We ran HSE06 on RbScO2 [P6_3/mmc, no. 194] and found that its calculated direct band gap is 5.59 eV.